DFT results

| Crystal | Symmetry | Method | Interband ε2 (3 eV) | Interband ε2 (5 eV) |
|---|---|---|---|---|
| ScZrMn4 | F-43m | r²SCAN | 15 | 7.6 |